DFT results

* V3Re [Fm-3m]: LAK calculated band-gap energy 0.00 eV [expt.: V3Re (A15, Pm-3n): band gap 0 eV (a metal, no gap)]
* RbPdO6Br [P312]: HSE06 calculated band-gap energy 3.22 eV
* GaB₃As₃Bi [P3m1]: HSE06 calculated band-gap energy 0.49 eV
* Ta₂O₅ [Cmmm]: optB86b-vdW calculated band-gap energy 2.17 eV [expt.: Ta2O5 (phase not stated): band gap 4.0 eV (n-type)]